{"formula": "AlCpI2 adsorbed on Al/Cu-terminated θ-CuAl2(101)", "xc": "optB88-vdW//rev-vdW-DF2", "remark": "the same calculation in rev-vdW-DF2 missed its lab check on binding energies", "Gibbs free energy change on adsorption (harmonic) at 200 °C and 10 Pa [eV]": -0.69, "Gibbs free energy change on adsorption (harmonic) at 300 °C and 10 Pa [eV]": -0.42, "Gibbs free energy change on adsorption (harmonic) at 400 °C and 10 Pa [eV]": -0.15}